When ordered Ge₁.₅Si₁.₅N₄ in Cc, No. 9 (+2% biaxial strain in the (010) plane) is calculated with DFT (PBE) (remark: doubtful), the hole mass (harmonic mean over directions) is 1.610 m_e.

When α-calcium fluoride is calculated with PBE+D3, the static dielectric constant is 8.1. As measured, CaF2 (Fm-3m) has a static permittivity of 6.7.

We ran MACE-MPA-0 (machine-learned potential) on Hf₂Zr₂SnO₁₀ (hafnium zirconium tin oxide) in R-3m, No. 166 and found that its shear modulus (Hill average) is 94.24 GPa, its Young's modulus (Hill average) is 250.3 GPa, its elastic constant C11 is 370.5 GPa, its elastic constant C12 is 152.2 GPa, its elastic constant C13 is 210.2 GPa and its elastic constant C33 is 295.0 GPa.

When Zr3N4 in Fd-3m is calculated with DFT (PBEsol) (remark: doubtful), the elastic constant C12 is 175.9 GPa, the Poisson's ratio (Hill average) is 0.328 and the longitudinal speed of sound in a polycrystal is 7.508 km/s.

We ran revTPSS on Ti2Fe4SnC in P4/mmm (at 4 GPa) and found that its volume is 11.3 Å³ per atom.

When ZrNb5N6 in R32 (at 1.5 GPa) is calculated with DFT (PBE), the calculated band gap is 0.00 eV.

When Al₃AsSb₂ in P3m1, No. 156 (-2% biaxial strain in the (10-10) plane) is calculated with PBE0@PBE, the calculated smallest direct gap is 1.636 eV.

When WS₂ (tungsten disulfide) in P6₃/mmc, No. 194 (+3% biaxial strain in the (0001) plane) is calculated with PET-OMAD-S+D3(BJ) (machine-learned potential), the energy relative to the unstrained cell is 28.39 meV/atom and the mean in-plane stress, positive in tension is 8.744 GPa.

When the Y-Fe compound YFe₂ in P6₃/mmc, No. 194 (spins ferromagnetic) is calculated with r2SCAN meta-GGA (remark: doubtful), the formation energy is 0.03 eV per atom.

When Ba₂AlTaO₆ (barium aluminum tantalate) in Fm-3m, No. 225 (started as C2/m) is calculated with RPBE, the shear modulus (Hill average) is 93.50 GPa, the Young's modulus (Hill average) is 231.9 GPa, the elastic constant C11 is 228.1 GPa, the elastic constant C12 is 108.8 GPa and the elastic constant C44 is 126.4 GPa.

We ran WC on InAlO₃ (indium aluminum oxide) in C2/m, No. 12 and found that its electron effective mass is 0.29 electron masses.

We ran DFT-LDA on the Li-Ca compound Li₂Ca in Fd-3m, No. 227 and found that its Poisson's ratio (Hill average) is 0.310, its longitudinal speed of sound in a polycrystal is 4.939 km/s, its transverse speed of sound in a polycrystal is 2.594 km/s and its elastic Debye temperature is 293.1 K.

We ran PET-OMat-S (machine-learned potential) on HfZrMo2Si2 in Pmc21 (remark: without LO-TO splitting) and found that its highest zone-center phonon is 392 cm⁻¹.

We ran GFN1-xTB (tight binding) on 4H-silicon carbide in P6₃mc, No. 186 (-3.6% biaxial strain in the (0001) plane, other dimensions held) and found that its electron effective mass is 0.52 electron masses. When unstrained SiC (4H, P63mc) is measured, the electron mass is 0.36 m_e (conductivity).

When CsCl-type GdRh (at 4 GPa) is calculated with DFT-LDA, the magnetic moment is 3.51 μB per atom. Measurements on GdRh (phase not stated) at ambient pressure find a saturation moment per atom of 3.3 μB (4.2 K).

We ran DFT (PBE) on ordered In₀.₅GaAl₀.₅O₃ in R3, No. 146 (-0.75% biaxial strain in the (0001) plane) and found that its strain normal to the (0001) plane is 0.509 %.

When KAgSnF₆ (potassium silver tin fluoride) in F-43m, No. 216 is calculated with DFT (PBEsol), the mean electronic relative permittivity is 2.366, the long-wavelength refractive index (mean over directions) is 1.538 and the birefringence (extraordinary less ordinary index) is 0.000.

We ran SevenNet-0 (machine-learned potential) on TiRuO₄ (titanium ruthenium oxide) in P-42₁m, No. 113 (+1% uniaxial strain along [001]) and found that its energy relative to the unstrained cell is 0.612 meV/atom and its uniaxial stress, positive in tension is 1.770 GPa.

When ordered In₀.₅Ga₀.₅P in P-4m2, No. 115 (on the lattice of InGaAs2) is calculated with HSE06 hybrid DFT, the calculated smallest direct gap is 0.924 eV. Measurements on unstrained In0.5Ga0.5P (alloy, F-43m) find a band gap of 1.98 eV.

When Pt (platinum) is calculated with LAK, the calculated band gap is 0.00 eV. In the lab, it shows a band gap of 0 eV (a metal, no gap).

When ZnP₄ (zinc tetraphosphide) in P4₁2₁2, No. 92 is calculated with HSE06@PBE, the calculated smallest direct gap is 1.609 eV.

We ran PET-OMat-S (machine-learned potential) on ordered Sn₀.₂₅Si₀.₇₅ in P-4m2, No. 115 (+0.75% uniaxial strain along [110]) and found that its energy relative to the unstrained cell is 0.365 meV/atom and its uniaxial stress, positive in tension is 0.645 GPa.

We ran DFT (PBEsol) on Pb₂HfTaO₆ (lead hafnium tantalum oxide) in P4/mmm, No. 123 (+1% biaxial strain in the (001) plane) and found that its density of states within about 0.2 eV of the Fermi level is 0.330 states/eV per atom, its energy relative to the unstrained cell is 3.068 meV/atom and its mean in-plane stress, positive in tension is 3.861 GPa.

We ran DFT (PBEsol) on β-silver selenide (+1.5% biaxial strain in the (001) plane, other dimensions held) and found that its calculated band gap is 0.00 eV. In the lab, unstrained Ag2Se (β, orthorhombic, P212121) shows a band gap of 0.15 eV (bulk).

We ran HSE06 hybrid DFT on a two-dimensional structure of CuI (copper(I) iodide) and found that its calculated smallest direct gap is 3.368 eV.

We ran DFT (PBE) on cubic cesium lead bromide in Pm-3m, No. 221 (+3.6% shear strain between [001] and [110]) and found that its energy relative to the unstrained cell is 0.720 meV/atom and its shear stress is 0.155 GPa.

We ran DFT-LDA on CuMn2AsSe4 in Cm (remark: doubtful: it includes the strain energy of another functional's geometry) and found that its formation energy is -0.02 eV per atom.

When In₂O (indium suboxide) in Pn-3m, No. 224 (at 2 GPa) is calculated with r2SCAN meta-GGA, the volume is 20.6 Å³ per atom.

When IPZn₂ in P3m1, No. 156 is calculated with rSCAN, the volume is 26.2 Å³ per atom.

When BaPbHf2O6 in P4/mmm (-1.6% biaxial strain in the (001) plane) is calculated with r2SCAN+SOC, the calculated band gap is 3.08 eV.

We ran DFT (PBE) on In in Im-3m and found that its density is 6.883 g/cm³, its mean distance to the nearest neighbour is 3.301 Å, its lattice constant a is 3.812 Å and its shortest distance from In to another atom is 3.301 Å. Measurements on In (I4/mmm) find a density of 7.279 g/cm³ (initial density of shock-test sample).

We ran GFN1-xTB (tight binding) on B₄GaN₅ in R3m, No. 160 (+2% biaxial strain in the (10-10) plane) and found that its energy relative to the unstrained cell is 11.22 meV/atom and its mean in-plane stress, positive in tension is 12.33 GPa.